Simulation summary

DD-PBE0 predicts that interstitial H in amorphous In-Si-O with an In/Si atomic ratio of 5/1 (E$_F$ at the CBM, referenced to ½H$_2$) (remark: a learned potential made the glass; not checked against measurements; some of its traps are shallow in r2SCAN, and may ionise in a larger cell) has a standard deviation of the formation energy over sites, charge state -1 of 0.44 eV. HSE06 (relaxed in HSE06) gives interstitial Cl in amorphous Ga2O3 (Fermi level at the conduction band minimum, against ½Cl2) (remark: a learned potential made the glass; not checked against measurements) a standard deviation of the formation energy over sites, charge state -1 of 0.36 eV. hybrid DFT (HSE06) gives a-InGaZnO (In:Ga:Zn = 10:1:1) with one O atom replaced by F (E$_F$ = E$_C$, with ½F$_2$ and ½O$_2$ as reference states) (remark: a learned potential made the glass; not checked against measurements; some sites trap no further electrons) a standard deviation of the formation energy over sites, charge state +1 of 0.31 eV. HISS gives interstitial H in amorphous In-Sn-O with an In/Sn atomic ratio of 1/1 (E$_F$ at the CBM, referenced to ½H$_2$) (remark: a learned potential made the glass; not checked against measurements) a standard deviation of the formation energy over sites, charge state +1 of 0.27 eV and a width (standard deviation) of the distribution of formation energies over sites for charge -1 (hydride centers only at -1) of 0.28 eV.